* RuAu [P-3m1]: PBEsol lowest q = 0 optical phonon frequency ν_opt (minus sign if imaginary) 38.99 cm⁻¹, phonon contribution to the basal-plane electrical resistivity at 300 K 12.90 micro-ohm cm, ρc (phonon-limited, 300 K) 29.74 micro-ohm cm, electron-phonon coupling constant λ 0.470, electron mean free path at 300 K 5.957 nm
* In2Al2AsBi3 [P3m1]: PET-MAD-S 1.6+D3(BJ) (machine-learned potential) elastic tensor component C44 17.76 GPa, Voigt-Reuss-Hill Poisson ratio ν_VRH 0.296, longitudinal wave velocity of the polycrystalline aggregate 3.429 km s⁻¹, transverse wave speed cT in a polycrystalline solid 1.846 km s⁻¹, Debye temperature derived from elastic moduli 192.9 K
* LiNaAlGaS4 [I-4]: PBEsol mean atomic volume 21.3 Å³ per atom
* AuLaO2 [R-3m]: PET-MAD-S 1.6 (machine-learned potential) (remark: without LO-TO splitting) ω_max(Γ) 636 cm⁻¹
* Sc2SeS2 [Fdd2]: PBEsol formation energy from the elements -1.90 eV/atom
* Ga3AlAsSb3 [Pmm2], (100)-plane biaxial strain: +2.4%: PBEsol lowest q = 0 optical phonon frequency ν_opt (minus sign if imaginary) 53.00 cm⁻¹
* Ca2AuCuP2 [P-6m2], (10-10)-plane biaxial strain: +1%: SevenNet-0 (machine-learned potential) E(ε) − E(0) 1.047 meV atom⁻¹, avg. in-plane stress (+ = tension) 0.827 GPa
* rock-salt HfC, +0.5% uniaxial deformation along [110]: PET-OMat-S (machine-learned potential) mean atomic volume 12.6 Å³ per atom